DFT results

[transition-state theory on optB88-vdW//r²SCAN+rVV10] amorphous-like RuO2 layer on Ru(0001) with 3.8 surface OH per nm² (modelling Ru's native oxide), reaction O-H* + HfCl4 → O-HfCl3* + HCl at a full inhibitor layer of (dimethylamino)trimethylsilane (bound by SiMe3(NMe2) + H* → SiC3H9* + C2H7N; 2.5 per nm²), in-plane cell area 1.57 nm², pressure of the gas 10 Pa (remark: not checked against measurements; from a constrained structure, not a true saddle; its electronic state is in doubt; one patch of a glass that a learned potential made; other bonds change too; the inhibitors move aside, over an unknown barrier; the top may be a constrained point on the way into the layer; with estimated vibrations): activation energy for reaction out of the adsorbed state from the Arrhenius equation at 250 °C = 0.93 eV, log10(k/s⁻¹) from the adsorbed state at 250 °C = 3.1, base-10 logarithm of the reactive sticking coefficient, 250 °C = -11.3
[optB88-vdW on rev-vdW-DF2 geometries] bare m-HfO2(001) surface, ordered monolayer of the amine C10H6F17N (R-NH2 → RNH2*, R = 1H,1H,2H,2H-perfluorodecyl) (remark: not checked against measurements; a small difference, which magnifies errors; at one density or more, includes a rearrangement of the surface): reaction energy ΔEr per molecule inserted into the monolayer (from 1.90 to 2.53 molecules/nm², negative if downhill) = -3.4 eV, reaction energy ΔEr per molecule inserted into the monolayer (from 2.53 to 3.79 molecules/nm², negative if downhill) = -2.5 eV
[ωB97M-V//ωB97X-D3(BJ)] SnF3(AsH3)⁺ formation from gas-phase SnF4(AsH3) (e⁻ + SnF4(AsH3) → SnF3(AsH3)⁺ + F + 2e⁻) (remark: not checked against measurements): reaction threshold energy from thermochemistry at 0 K = 12.37 eV
[transition-state theory on r²SCAN+rVV10] amorphous Al2O3 with 7.2 OH per nm², reaction [C6H6N]* + MoCl5 → Cl* + [C6H6N]MoCl4 at a full inhibitor layer of aniline (bound by aniline + OH* → C6H6N* + H2O; 4.5 per nm²), less one molecule per cell,, 1.11 nm² cell, gas at 10 Pa (remark: not checked against measurements; from a constrained structure, not a true saddle; one patch of a glass that a learned potential made; the slab has a lower form; with estimated vibrations): log10 of net reaction events per site per second at 250 °C, disregarding competing reactions = 1.4, log10 of net reaction events per site per second at 400 °C, disregarding competing reactions = 0.6, log10 of net reaction events per site per second at 550 °C, disregarding competing reactions = 0.1
[PBEsol on r²SCAN geometries] Ru atom dissolved interstitially in amorphous Si4O5N2, ensemble mean over amorphous models, lowest-energy site in each (remark: not checked against measurements; a learned potential made the glass): transition level ε(+/0) measured from the VBM = 1.26 eV, transition level ε(0/−) measured from the VBM = 2.35 eV
[r2SCAN] amorphous In-Ga-Zn oxide (In:Ga:Zn = 3:1:2), O atom (bonded to 1 In, 1 Ga and 1 Zn; 3.01 Å from the defect) at an O vacancy (charge +2; the missing O was bonded to 2 In, 1 Ga and 1 Zn; nearest metals In at 2.1 Å, In at 2.3 Å, Ga at 2.4 Å, Zn at 2.9 Å and Ga at 3.3 Å) (remark: not checked against measurements; a learned potential made the glass; includes a lasting rearrangement of the glass; without the cell's charged background, about 0.2 eV higher per unit of positive charge; with the core hole its sign may differ): O 1s binding energy shift without final-state effects, relative to the O average in the defect-free film = -0.04 eV, O 1s BE shift (initial state only, same atom, defective minus pristine) = 0.01 eV
[RPBE on rescaled rev-vdW-DF2 geometries] atomic carbon incorporated interstitially just below the (100)-oriented Pd surface, areal carbon concentration 1.6 nm⁻², lowest-energy configuration with the atom in the first 2.15 Å below the surface (remark: the same calculation in rev-vdW-DF2 missed its lab check on pure metals): C absorption energy relative to CH4(g) − 2 H2(g) (negative if exothermic) = 1.63 eV, energy referenced to carbon adsorbed on the surface = 0.47 eV
[HSE06] (001)Si/HfO2 structure, O atom (bonded to 1 H at 0.96 Å and 3 Hf at 2.13 to 2.64 Å; bonded to the added H; 2.9 Å into the amorphous HfO2 from the interface) at interstitial H (charge +1; 2.2 Å into the amorphous HfO2 from the interface) in a stack (remark: one small model of the interface): net charge on O from ground-state IAO population analysis = -0.78 e
[HSE06 on r²SCAN geometries] amorphous InGaZnO_x (In/Ga/Zn molar ratio 3/1/1), In atom (neighbours O at 2.13, 2.16, 2.24, 2.26 and 2.28 Å; H at 1.84 Å; nearest metal Ga at 3.01 Å; 1.84 Å from the defect) at an O vacancy holding one H (charge 0; as H on metal; the missing O was bonded to 3 In; nearest metals In at 2.0 Å, In at 2.1 Å, In at 2.1 Å, Ga at 3.5 Å and In at 3.8 Å) (remark: not checked against measurements; a learned potential made the glass; it may ionize in a larger cell; this method's Ga and In couplings were 30 to 70% too small in two measured radicals; the isotropic part lacks core polarization; this form is never the stable one in HSE06): isotropic hyperfine constant A_iso of ¹¹⁵In = 148 MHz, smallest-magnitude principal value of the ¹¹⁵In hyperfine tensor = 137 MHz, ¹¹⁵In hyperfine interaction along the principal axis of second-strongest coupling = 138 MHz, largest-magnitude principal value of the ¹¹⁵In hyperfine tensor = 168 MHz
[ωB97X-D3(BJ)] gas-phase reaction C6H5NH2 + SiH(NH2)3 → H2 + Si(NH2)3(NHC6H5), second reactant: a molecular model of a hydride on nitride; surface modeled: silicon nitride: H-H distance (new bond in the first product) = 0.76 Å, H-H Mayer bond order (new bond in the first product) = 1.00, new Si–N bond length in the second product = 1.73 Å, Mayer bond index for the Si-N bond formed in the second product = 1.07, Hirshfeld charge on Si in the second product = 0.48 e
[transition-state theory on RPBE] single Pd adatom on a (1×1) Pd monolayer on Cu(111) (remark: not checked against measurements; the adatom is metastable, as it's lower once it enters or rearranges the surface; the added element's arrangement is assumed; the prefactor is assumed, and may be tenfold off; only a scale, as the barrier is under 3 kT): site-to-site jump frequency per path along the easiest direction at 25 °C = 7e+11 s⁻¹, site-to-site jump frequency per path along the easiest direction at 100 °C = 1.4e+12 s⁻¹, site-to-site jump frequency per path along the easiest direction at 250 °C = 3.1e+12 s⁻¹, site-to-site jump frequency per path along the easiest direction at 400 °C = 5.3e+12 s⁻¹
[LAK on r²SCAN geometries] amorphous InGaZnO_x (In/Ga/Zn molar ratio 1/3/6), Ga atom (bonded to 4 O; 3.18 Å from the defect) at interstitial H (charge -1; as a hydroxyl; nearest metals Zn at 2.5 Å, Zn at 2.5 Å, Zn at 2.6 Å, Zn at 2.8 Å and Zn at 3.0 Å) (remark: such values missed their lab check; a learned potential made the glass; it may ionize in a larger cell; metals trap two of the electrons, and in HSE06 such forms are almost never as stable as charge +1): NQCC C_Q for Ga-71 = 12.6 MHz
[RPBE on r²SCAN geometries] Sb atom dissolved interstitially in amorphous WN, initial guess: largest voids, structure relaxed, mean across sites (remark: the same calculation in r2SCAN missed its lab check; a learned potential made the glass; a lower path may be missing; the glass settled further at some sites; single hops understate the barrier to diffusion): lowest hopping barrier (single jump) = 2.35 eV, solution energy at the transition state of the lowest-barrier hop (bulk Sb reference) = 4.43 eV
[CCSD(T)//ωB97X-D3(BJ)] the gas-phase dissociative electron attachment e⁻ + nOctSH → CH3CH2CH2CH2CH2CH2CH2⁻ + CH2SH, parent molecule: 1-octanethiol (remark: not checked against measurements): reaction threshold energy from thermochemistry at 0 K = 3.47 eV
[r²SCAN with HSE06 band edges] beta-trisilicon tetranitride, As interstitial defect (remark: a lower state may be missing; a charge may not be stable; a further charge may be stable; the carriers may be the host's own): highest stable charge q = 3 e
[r²SCAN-D4//ωB97X-D3(BJ)] gas-phase ion-pair formation e⁻ + WO2H(OiPr) → WO2(OiPr)⁺ + H⁻ + e⁻ (remark: not checked against measurements): reaction threshold energy from thermochemistry at 0 K = 11.15 eV
[LAK on r²SCAN+rVV10 geometries] hexagonal 2H-MoSe2 (P63/mmc) with Mo sites 2% occupied by Re (3.2×10²⁰ dopants/cm³), non-SOC calculation, bulk layered phase, ordered array of charge-neutral dopants, undoped lattice constants from r2SCAN+rVV10 (remark: not checked against measurements; the sampled k-points may miss some valleys): Fermi energy above the conduction band edge for jellium doping of the pure host to the same electron density = 0.082 eV
[r²SCAN+rVV10] OH-terminated amorphous TiO2 (4.1 OH nm⁻²), H2 adsorbed on a full inhibitor layer of butylphosphonic acid (bound by BuPO3H2 + OH* → PC4H10O3* + H2O; 3.4 per nm²), 1.46 nm² supercell (remark: one patch of a glass that a learned potential made): d(H_ads–O_surf), shortest = 2.56 Å, total Bader charge of the adsorbed molecule = 0.00 e
[LAK on r²SCAN geometries] amorphous InGaZnO_x (In/Ga/Zn molar ratio 5/1/3), O atom (bonded to 4 In; 3.93 Å from the defect) at interstitial H (charge -1; as a hydroxyl; nearest metals Zn at 2.4 Å, Zn at 2.5 Å, In at 2.5 Å, In at 2.9 Å and In at 3.3 Å) (remark: such values missed their lab check; a learned potential made the glass; it may ionize in a larger cell; metals trap two of the electrons, and in HSE06 such forms are almost never as stable as charge +1; includes a lasting rearrangement of the glass): oxygen-17 quadrupolar coupling C_Q = -1.49 MHz
[r²SCAN-D4/SMD//B3LYP-D4 with no outer waters] [Bi(H2O)8]³⁺(aq) + F⁻(aq) ⇌ [BiF(H2O)7]²⁺(aq) + H2O (remark: the same calculation in ωB97M-V/SMD missed its lab check; the method's mean absolute error on like measurements is 8.8 log units): log10 of the stability constant at 25 °C = 22.0
[scalar-relativistic MP2] Co + In system (two neutral atoms in free space), lowest electronic state found, relative to the separated-atom limit (remark: not checked against measurements): pair potential V(r) at r = 0.8 Å = 372.0 eV, pair potential V(r) at r = 0.9 Å = 235.8 eV, pair potential V(r) at r = 1 Å = 151.4 eV, pair potential V(r) at r = 1.1 Å = 97.55 eV, pair potential V(r) at r = 1.3 Å = 39.57 eV, pair potential V(r) at r = 2 Å = -0.298 eV
[LAK on r²SCAN geometries] a-InGaO (In:Ga = 1:5), Ga atom (bonded to 5 O and 1 H; to 6 O without the defect; 1.98 Å from the defect) at an O vacancy holding one H (charge -1; as H on metal; the missing O was bonded to 3 Ga; nearest metals Ga at 1.9 Å, Ga at 2.0 Å, Ga at 2.6 Å, Ga at 3.2 Å and Ga at 3.4 Å) (remark: such values missed their lab check; a learned potential made the glass; metals trap two of the electrons, and in HSE06 such forms are almost never as stable as charge +1): NQCC C_Q for Ga-71 = 27.0 MHz
[r²SCAN+rVV10] vdW heterobilayer with WSe2 as the bottom layer and H-WSTe as the top layer (Te-W-S, Te at the interface) in AbA CbC registry, stacking order: bottom → top, anions: uppercase, in-plane lattices: strained to match (remark: not checked against measurements): computed band gap Eg = 0.8 eV
[r2SCAN] a-InGaZnO4 (low density, 4.75 g/cc), O atom (bonded to 2 In and 1 Ga; 3.01 Å from the defect) at an O vacancy (charge 0; the missing O was bonded to 2 In and 1 Ga; nearest metals Ga at 1.6 Å, In at 1.8 Å, In at 2.4 Å, Ga at 3.4 Å and In at 3.6 Å) (remark: not checked against measurements; a learned potential made the glass; with the core hole its sign may differ): O 1s binding energy shift without final-state effects, relative to the O average in the defect-free film = 0.28 eV, O 1s BE shift (initial state only, same atom, defective minus pristine) = 0.30 eV